DFT results

1. pair of neutral Lu and Pb atoms in vacuum, lowest-lying state found, unrestricted orbitals: scalar-relativistic r²SCAN ⟨S**2⟩ at r = 0.45 Å 0.76, ⟨S**2⟩ at r = 0.5 Å 3.76, ⟨S**2⟩ at r = 0.6 Å 3.76, ⟨S**2⟩ at r = 0.7 Å 0.76, ⟨S**2⟩ at r = 0.8 Å 0.75, ⟨S**2⟩ at r = 0.9 Å 0.75